r2SCAN gives IrMnZn2 (space group I4/mmm) an interband ε2 (0.5 eV) of 18, an interband ε2 (0.75 eV) of 13, an interband ε2 (1 eV) of 12, an interband ε2 (1.25 eV) of 13, an interband ε2 (1.5 eV) of 12 and an interband ε2 (2 eV) of 18. r2SCAN predicts that As2Ca2Cu (space group C2/m) has an interband ε2 (0.5 eV) of 0.38, an interband ε2 (0.75 eV) of 0.75, an interband ε2 (1 eV) of 1.5, an interband ε2 (1.25 eV) of 3.2, an interband ε2 (1.5 eV) of 5.8 and an interband ε2 (2 eV) of 12. r2SCAN predicts that Al5NiSc3 (space group P-62m) has an interband ε2 (0.5 eV) of 45, an interband ε2 (0.75 eV) of 34, an interband ε2 (1 eV) of 28, an interband ε2 (1.25 eV) of 31, an interband ε2 (1.5 eV) of 28 and an interband ε2 (2 eV) of 22. r2SCAN gives CaPb (space group P4/mmm) an interband ε2 (3 eV) of 9.2 and an interband ε2 (5 eV) of 5.9. r2SCAN gives Bi4Pt2Rh (space group C2/m) an interband ε2 (0.5 eV) of 73, an interband ε2 (0.75 eV) of 60, an interband ε2 (1 eV) of 64, an interband ε2 (1.25 eV) of 40, an interband ε2 (1.5 eV) of 29 and an interband ε2 (2 eV) of 20. r2SCAN gives BaMg2Ni (space group Cmcm) an interband ε2 (3 eV) of 7.2 and an interband ε2 (5 eV) of 2.6. r2SCAN gives LaHfPd4Al2 (space group P-6m2) an interband ε2 (3 eV) of 13 and an interband ε2 (5 eV) of 8.3. r2SCAN predicts that Ir3TaY2 (space group P6_3/mmc) has an interband ε2 (0.5 eV) of 76, an interband ε2 (0.75 eV) of 36, an interband ε2 (1 eV) of 21, an interband ε2 (1.25 eV) of 23, an interband ε2 (1.5 eV) of 21 and an interband ε2 (2 eV) of 23. r2SCAN predicts that ZrTaIr6 (space group P4/mmm) has an interband ε2 (0.5 eV) of 34, an interband ε2 (0.75 eV) of 26, an interband ε2 (1 eV) of 30, an interband ε2 (1.25 eV) of 37, an interband ε2 (1.5 eV) of 24 and an interband ε2 (2 eV) of 19. r2SCAN predicts that Ag2AlMg3Y3 (space group P-62m) has an interband ε2 (3 eV) of 7.5 and an interband ε2 (5 eV) of 6.1. r2SCAN gives CuFe3 (space group Cmmm) an interband ε2 (0.5 eV) of 49, an interband ε2 (0.75 eV) of 34, an interband ε2 (1 eV) of 27, an interband ε2 (1.25 eV) of 21, an interband ε2 (1.5 eV) of 19 and an interband ε2 (2 eV) of 17. r2SCAN gives MoPdPt4 (space group C2/m) an interband ε2 (3 eV) of 18 and an interband ε2 (5 eV) of 6.8.